| Compound | System | Method | Remark | Result |
|---|---|---|---|---|
| GaMe3 adsorbed on hydroxylated α-Al2O3(0001), with 15.3 bridging OH per nm² | coverage 0.73 per nm², intact | ωB97M-V//r2SCAN+rVV10 | not checked against measurements | adsorption energy (negative if bound) -1.20 eV |
| acetic acid adsorbed on fluorinated monoclinic HfO2(-111), with 18.3 F per nm² | associative (non-dissociative) adsorption at 0.76 nm⁻² | HSE06-D3//r2SCAN+rVV10 | not checked against measurements; the surface is metastable, as it has a lower form; a bond of the surface opens | adsorption energy (negative if bound) -1.50 eV |
| SiH3(NMe2) adsorbed on Si(111), with one CH3 on each top Si atom | associative (non-dissociative) adsorption at 0.87 nm⁻² | rev-vdW-DF2//r2SCAN+rVV10 | not checked against measurements | adsorption energy (negative if bound) -0.33 eV |
| cyclo[CH2CH2CH2CH2CHCH]* on Mo(111) | - | RPBE//rev-vdW-DF2 | the same calculation in rev-vdW-DF2 missed its lab check | adsorption energy (negative if bound) -0.10 eV; formation energy (against CH4(g) and H2(g)) 5.93 eV |
| N2 adsorbed on the N-precovered (9.7 nm⁻²), Si-terminated (112) surface of tetragonal MoSi2 | lateral cell area: 1.24 nm² | r2SCAN+rVV10//rev-vdW-DF2 | the same calculation in rev-vdW-DF2 missed its lab check on clean surfaces; the surface itself rearranges; the layer has a lower arrangement that the search missed; may include a further rebuilding of the surface | adsorption energy (negative if bound) -0.22 eV; change in adsorption energy from the clean surface (positive if weaker) -0.10 eV |
| AlHCl2 adspecies on the Al termination of RuAl(100) | - | r2SCAN+rVV10//rev-vdW-DF2 | the same calculation in rev-vdW-DF2 missed its lab check | adsorption energy (negative if bound) -2.74 eV; formation energy (against Al(s), HCl(g) and H2(g)) -4.42 eV |
| NEt3 adsorbed on dried amorphous SiO2, with strained, exposed Si and 1.4 free OH per nm² | coverage 0.69 per nm², intact | RPBE-D3//r2SCAN+rVV10 | the same calculation in r2SCAN+rVV10 missed its lab check; one small patch, and a learned potential made the glass; the surface is metastable, as it has a lower form | adsorption energy (negative if bound) -1.63 eV |
| CF4 adsorbed on bare NiAl(110) | coverage 1.08 per nm², intact | vdW-DF2 | the same calculation in r2SCAN+rVV10 missed its lab check | adsorption energy (negative if bound) -0.16 eV |